According to r2SCAN + T-matrix and Boltzmann transport, the Pt_{C} defect in 4H-carborundum (4H polytype, quasi-cubic C site, charge q = 0, defect density 1 × 10²⁰ cm⁻³) (remark: this method missed its lab check) has a mean phonon-defect scattering rate at 2 THz (mass perturbation only) of 5.1 ns⁻¹, a mean phonon-defect scattering rate at 3 THz (mass perturbation only) of 68 ns⁻¹, a mean phonon-defect scattering rate at 4 THz (mass perturbation only) of 840 ns⁻¹, a mean phonon-defect scattering rate at 6 THz (mass perturbation only) of 140 ns⁻¹, a mean phonon-defect scattering rate at 8 THz (mass perturbation only) of 62 ns⁻¹ and a mean phonon-defect scattering rate at 12 THz (mass perturbation only) of 80 ns⁻¹.

According to r2SCAN + spin-orbit coupling + Boltzmann transport with a constant mean free path, LaPdP in P63/mmc (r2SCAN structure) (remark: the same calculation in r2SCAN missed its lab check; the mean Hall coefficient's sign depends on the scattering that is assumed; so anisotropic that a polycrystal's value can lie far from the mean) has a weak-field ordinary Hall coefficient at 295 K with the magnetic field along the a axis of -14.5 ×10⁻¹⁰ m³/C, a normal Hall coefficient at 295 K in a weak magnetic field parallel to c (negative for n-type conduction) of -1.94 ×10⁻¹⁰ m³/C and a directional mean of the ordinary Hall coefficient for ωcτ ≪ 1 at 295 K (RH < 0 for electrons) of -10.3 ×10⁻¹⁰ m³/C.

At the ωB97M-V//ωB97X-D3(BJ) level, the unimolecular decomposition of CFBr₂I(g) to CFBrI(g) and Br(g) (remark: not checked against measurements) shows a bond dissociation energy at 0 K of 2.45 eV.

According to LAK ΔSCF on r2SCAN geometries, a Ga atom (neighbours O at 1.83, 1.85, 1.88 and 1.93 Å; nearest metal In at 2.96 Å) in amorphous InGaZnO_x (In/Ga/Zn molar ratio 3/1/1) (defect-free quenched configuration #1) (remark: not checked against measurements; a learned potential made the glass) has a ΔEB(Ga 2p) with respect to the pristine-film Ga average of -0.10 eV.

According to r2SCAN meta-GGA, W on Ni's site in amorphous Ni50Ta50 (mean over sites) (remark: this method missed its lab check; a learned potential made the glass; only 1 site gave a value; sites were chosen for an easy hop of the host's atom) has an Ea(vacancy hop) − Ea(Ni self-hop), from barrier difference minus vacancy binding of 0.23 eV.

At the PBEsol + defect scattering theory level, ditantalum silicide (Ta₂Si) in I4/mcm (remark: not checked against measurements; this defect holds the excess only above a site fraction of about 2e-07 at 400 °C; spin-orbit coupling would change it) shows a ρ0 per at.% excess Ta (dilute limit, Ta_Si antisites) of 69.3 μΩ-cm.

At the rev-vdW-DF2 on r2SCAN+rVV10 geometries level, single ruthenium adatom on an unsupported perfect monolayer of h-BN (remark: the same calculation in r2SCAN+rVV10 missed its lab check) shows an E_sheet + E_free atom − E_sheet+atom at the most stable site of 1.15 eV.

According to r2SCAN+rVV10, the reaction O-H* + butanal → O-(butanal·H)* on a-HfO₂ slab with 6.7 surface OH per nm² (1.19 nm² supercell) (remark: not checked against measurements; includes a surface proton's move; one patch of a glass that a learned potential made; other bonds change too) has a final-state energy with products adsorbed, relative to reactants at infinite separation of -0.75 eV.

At the r2SCAN+rVV10 level, wurtzite Al₀.₉₁₇In₀.₀₈₃N, 180° domain wall, (10-10) wall plane (IDB*-type inversion domain wall (zigzag), one random occupation of a 216-site cell) (remark: not checked against measurements) shows a domain wall energy of 245 mJ/m² and a mean energy barrier for one-step propagation of a planar domain wall of 584 mJ/m².

At the r2SCAN with a full core hole level, an O atom (neighbours Zn at 1.89 Å (which has 4 O), Zn at 1.91 Å (4 O), In at 2.11 Å (6 O)) in amorphous InGaZnO₄ (pristine structure from quench run 4, 1 eV line broadening, absolute energy scale set by the measured peak of ZnO) (remark: such values missed their lab check; a learned potential made the glass) shows an O K-edge onset energy (σ = 0.25 Mb) of 531.54 eV, an O K-edge XAS centroid (528–548 eV) of 538.20 eV, an O K-edge XANES peak energy (peak 1 of 3) of 535.9 eV, an energy of the 2nd of 3 peaks in the O K-edge XANES of 539.1 eV and a photon energy at the 3rd of 3 O K-edge absorption maxima of 544.2 eV.

At the ωB97M-V//ωB97X-D3(BJ) level, the gas-phase dissociative electron attachment e⁻ + AsEt3 → AsEt2 + C2H5⁻ (remark: not checked against measurements) shows a thermochemical onset at 0 K of 2.87 eV.

At the LAK on r2SCAN geometries level, an O atom (neighbours Ga at 1.93 Å (which has 5 O), Zn at 2.01 Å (4 O), In at 2.17 Å (6 O), In at 2.28 Å (5 O); 2.52 Å from the defect) at an O vacancy holding two H (charge 0; as two H on metals; the missing O was bonded to 3 In and 1 Zn; nearest metals Zn at 2.1 Å, In at 2.2 Å, In at 2.3 Å, In at 2.5 Å and Zn at 3.1 Å) in amorphous In-Ga-Zn oxide (In:Ga:Zn = 4:2:3) (remark: such values missed their lab check; a learned potential made the glass; the sign means little, as η is near 1) shows a ¹⁷O QCC (C_Q) of -2.02 MHz and an EFG asymmetry parameter η of 1.

At the HISS level, O vacancy near the amorphous Al₂O₃/amorphous InGaZn₄O₇ interface (1.4 Å into the amorphous InGaZn4O7 from interface 2, total charge +1, reaction: H in the O vacancy → the vacancy + H on a nearby anion) (remark: one path at one site in one model; not checked against measurements) shows a forward reaction barrier of 2.01 eV.

At the RPBE//rev-vdW-DF2 level, the decomposition of adsorbed CH₂CHCHCH to adsorbed CHCHCHCH and adsorbed H on the silicon-terminated (10-11) face of hexagonal MoSi₂ (remark: the barrier may be far too high, as the path may not begin at the reactant's lowest pose) shows a forward barrier Ea,fwd, referenced to the adsorbed reactant of 0.91 eV.

At the r2SCAN+rVV10 level, Ga-doped polar orthorhombic Hf₀.₅Zr₀.₅O₂ (Pca2₁) with Ga on 6.25% of cation sites and charge-compensating vacancies on 1.56% of O sites (Hf₁₅Zr₁₅Ga₂O₆₃ SQS (one configuration), (001) film, in-plane strain -3% biaxial, single domain, long axis labelled 1, polarization axis labelled 3 with its sense taken from the fluorite parent) shows a clamped-ion elastic constant C33 of 473 GPa.

According to r2SCAN on r2SCAN+rVV10 geometries, the reaction Si-O + H2O → Si-OH + H-O of one molecule with one Si-O bond in a-Y₂Si₂O₇ (one scissile bond (1.57 Å, chosen for a low TS), attacked Si center bound to 4 O, leaving-group O to 1 Si and 1 Y at 139° to the scissile bond) (remark: not checked against measurements; a learned potential made the glass; other bonds change too; the search is unsure in glasses with a metal; includes a lasting rearrangement of the glass) has a pre-reactive complex energy relative to the separated reactants (free molecule and empty glass) of -0.87 eV.

According to rev-vdW-DF2, SiCl4 adsorbed on Rh(111) has a ΔZPE of adsorption of 0.01 eV, a Bader net charge Q_ads of 0.01 e, a ΔΦ_ads at an area of 1.01 nm² per adsorbate of -0.71 eV and a highest-frequency harmonic mode of the adsorbate of 593 cm⁻¹.

According to PBEsol + Boltzmann transport with a constant relaxation time, β-zirconium monosilicide (r2SCAN cell and atomic positions, with b > a > c) (remark: the same calculation in r2SCAN missed its lab check on Hall coefficients for a constant mean free path; a component's sign depends on the scattering that is assumed) has a weak-field ordinary Hall coefficient at 295 K with the magnetic field along the a axis of -10.7 ×10⁻¹⁰ m³/C, a weak-field ordinary Hall coefficient at 295 K with the magnetic field along the b axis of -2.75 ×10⁻¹⁰ m³/C, a normal Hall coefficient at 295 K in a weak magnetic field parallel to c (negative for n-type conduction) of -20.2 ×10⁻¹⁰ m³/C and a directional mean of the ordinary Hall coefficient for ωcτ ≪ 1 at 295 K (RH < 0 for electrons) of -11.2 ×10⁻¹⁰ m³/C.

At the rev-vdW-DF2 level, the reaction CoO(tmeda)* → Co(tmeda)* + O* on Co(0001) (tmeda: tetramethylethylenediamine) (remark: this method puts whole depositions too far uphill) shows a reaction energy with each species adsorbed separately of -0.07 eV.

According to rev-vdW-DF2, the reaction Mo((CH3)3CN)* → Mo(CH3C(CH2)(CH3)N)* + H* on Si-terminated Mo3Si(110) (remark: this method puts whole depositions too far uphill) has a reaction energy with each species adsorbed separately of 0.54 eV.

At the PBEsol ΔSCF on r2SCAN+rVV10 geometries level, a C atom (in C6H19GaHfN3O2; bonded to 3 H and N; one of 6 alike) of the adsorbed product of the step Ga-O-H* + Hf(NMe2)4 → Ga-O-Hf(NMe2)3* + HNMe2 (earlier: GaMe3 binds at O-H and loses Me as CH4, then H2O replaces the grafted group's Me with OH, releasing CH4 (twice)) on α-cristobalite SiO2(101) with 4.9 single silanols per nm² (coverage 0.61 per nm²) (remark: its lab check passed, but had no case like this; the product may have lower forms) shows a C 1s core-electron binding energy (CEBE) from the adsorbate-free substrate's vacuum level on a scale anchored to one measured line of 291.14 eV.

At the transition-state theory on rev-vdW-DF2//r2SCAN+rVV10 level, the reaction [S]* + Mo(C6H6)2 → [S]Mo(C6H6)* + C6H6 at a full inhibitor layer of butanethiol (bound by BuSH → C4H9* + S* + ½ H2; 2.7 per nm²) on W(110) (clean surface) (10 Pa gas pressure, 1.48 nm² cell) (remark: not checked against measurements; a structure isn't fully relaxed; an unconfirmed saddle; with estimated vibrations) shows a base-10 logarithm of the per-site net rate in s⁻¹ at 150 °C, assuming no competing reactions of -19.1, a base-10 logarithm of the per-site net rate in s⁻¹ at 250 °C, assuming no competing reactions of -15.6 and a base-10 logarithm of the per-site net rate in s⁻¹ at 350 °C, assuming no competing reactions of -13.2.

According to ωB97M-V/SMD//B3LYP-D4, F⁻ attack on a SiH(GeH₃)F-GeH₃ cluster representing SiGe with Si–Ge bond rupture in aqueous medium (3 additional explicit water molecules, 1 M etchant, associative mechanism) (remark: this method missed its lab check; the change with temperature is unreliable; ωB97M-V's barriers for Ge and SiGe are far above those from measured etch rates) has a ΔG‡ at 80 °C (maximum rise in G from the reactants or any prior minimum) of 46.7 kJ/mol and a log10 of the reaction rate per bond in 1/s from the Eyring equation at 80 °C with 1 M etchant of 6.0.

At the DD-r2SCAN level, Al on C's site next to a vacancy of C in C in Fd-3m (in its lowest form at each charge) shows a lowest eigenvalue of the elastic dipole tensor in charge state -2, with the Fermi level at the VBM (positive for lattice expansion) of -12.8 eV, a second-largest principal value of the elastic dipole tensor Pij at q = -2 with the Fermi level at the valence band edge (positive sign for expansion) of 24.7 eV and a largest elastic dipole eigenvalue at charge -2, Fermi energy at the valence-band maximum (positive if the lattice expands) of 31.9 eV.